Within r²SCAN+rVV10, orthorhombic SiS2 (at T = 300 K) is found to have an ω at 50% κ_ph accumulation (100 nm grains) of 146 1/cm and an ω at 90% κ_ph accumulation (100 nm grains) of 339 1/cm.

MgZrTeO6 (P-31c) (at 300 K) was studied in r²SCAN, where its cutoff frequency for 50% of the phonon heat transport equals 75 1/cm and its cutoff frequency for 90% of the phonon heat transport equals 249 1/cm.

BaSrAuBi (F-43m) was studied in r²SCAN+rVV10 and r²SCAN, where its maximum thickness-shear electromechanical coupling coefficient k² equals 0.6 %, its maximum e_31,f of a clamped film equals 0.21 C m⁻² and its energy harvesting figure of merit in the optimum orientation equals 0.17 GPa.

Mo2TeSeS2 (P3m1) (at 300 K) was studied in r²SCAN+rVV10, where its v_median of heat carriers along the axis of smallest κ equals 1.4 km/s and its τ_median of heat carriers along the axis of smallest κ equals 100 ps.

hexagonal V5Si3 was studied in r²SCAN, where its pressure coefficient dω/dp of the highest optical phonon equals 4.2 cm-1/GPa, its Grüneisen parameter γ_i of the highest-wavenumber mode equals 1.52 and its B equals 178 GPa.

KAgNpS3 (Cmcm, orthorhombic) was studied in r²SCAN, where its rms displacement of K along the a axis at 298 K equals 0.151 Å, its u_rms(K) along b at 298 K equals 0.143 Å, its rms displacement of K along c at 298 K equals 0.229 Å, its rms displacement of Ag along the a axis at 298 K equals 0.114 Å, its u_rms(Ag) along b at 298 K equals 0.158 Å and its rms displacement of Ag along c at 298 K equals 0.098 Å.

Within r²SCAN, Nb5Ni4P4 (I4/m, tetragonal) is found to have a phonon energy at which the cumulative resistivity at 77 K reaches 50% of its total of 20 meV.

Electrons as charge carriers in BiCu2AlSe4 (I-42m, tetragonal) was studied in r²SCAN+SOC (remark: The undoped crystal's own electrons and holes change the coefficient by 10 μV/K or more up to 10¹⁹ per cm³ at 300 K, up to 10²⁰ at 600 K and up to 10²⁰ at 900 K, and the second set's often at heavier doping and lower temperature too. Those values, of which some even have their sign reversed, hang on the gap, and on giving electrons and holes the same relaxation time. r2SCAN usually makes a gap too narrow. HSE06 gives these bands a gap of 0.38 eV), where its Seebeck coefficient (1e+18 cm⁻³ doping, 300 K) equals 63 uV/K, its Seebeck coefficient (1e+19 cm⁻³ doping, 300 K) equals -181 uV/K, its Seebeck coefficient (1e+20 cm⁻³ doping, 300 K) equals -111 uV/K and its Seebeck coefficient (1e+21 cm⁻³ doping, 300 K) equals -29 uV/K.

Hole transport in Bi(HSeO3)(SeO3) (Cmc21, orthorhombic) was studied in HSE06+SOC, where its Seebeck coefficient (1e+18 cm⁻³ doping, 600 K) equals 746 uV/K, its Seebeck coefficient (1e+19 cm⁻³ doping, 600 K) equals 548 uV/K, its Seebeck coefficient (1e+20 cm⁻³ doping, 600 K) equals 351 uV/K and its Seebeck coefficient (1e+21 cm⁻³ doping, 600 K) equals 164 uV/K.

Within r²SCAN, Mn2GeS4 (Pnma) is found to have a √⟨u²⟩ per Cartesian component for Mn at 298 K of 0.114 Å, a √⟨u²⟩ per Cartesian component for Ge at 298 K of 0.089 Å and a √⟨u²⟩ per Cartesian component for S at 298 K of 0.097 Å.

NaNiZr2F11 (C2/m, monoclinic) was studied in r²SCAN+U (remark: has imaginary modes; without LO-TO splitting), where its top zone-centre optical mode equals 636 1/cm.

BiSc3(BO3)4 (R32, rhombohedral) was studied in r²SCAN, where its energy above the ground-state hull equals 0.0 meV per atom, its cohesive energy equals 6.61 eV per atom, its ρ equals 4.37 g/cm^3 and its SOC-corrected formation energy equals -2.924 eV per atom.